{"formula": "GaS", "sg": "R3̄m", "case": "substitutional zinc impurity at the gallium site (Zn_Ga), +2.4% biaxial strain in the (0001) plane, 1/14 doping", "xc": "r2SCAN+D3(BJ)", "remark": "doubtful: it includes the strain energy of another functional's geometry", "substitution energy [eV]": 0.69}
{"formula": "ReWS4", "sg": "Pm", "case": "sheet, 1 layer", "xc": "DFT (LDA)", "density of states within about 0.2 eV of the Fermi level [states/eV per atom]": 0.493}
{"formula": "ordered Mg₀.₅Zn₀.₅GeO₃", "sg": "R3", "xc": "DFT (r2SCAN)", "volume [Å³/atom]": 9.8}
{"formula": "ordered Sr₀.₅Ca₀.₅H₂", "sg": "Pmc2₁", "xc": "DFT (PBEsol)", "static dielectric constant": 10.8}
{"formula": "(100)-oriented CaCoNiAs₂ surface", "sg": "I4̄m2", "case": "t_film = 4.0 Å", "xc": "DFT (PBEsol)", "magnetic moment [μB/atom]": 0.00}
{"formula": "In₃AlGa₂N₆", "sg": "P31m", "xc": "DFT (PBE)", "electron effective mass [m_e]": 0.09}
{"formula": "(112̄0)-oriented HfZr₂NbN₄ surface", "sg": "P6̄m2", "case": "t_film = 7.7 Å", "xc": "MACE-MPA-0 (machine-learned potential)", "surface energy [J/m2]": 2.15}
{"formula": "rock-salt BaTe", "sg": "Fm-3m", "case": "(110) surface, 7.5 Å film", "xc": "hybrid DFT (HSE06)", "computed smallest direct gap [eV]": 1.572}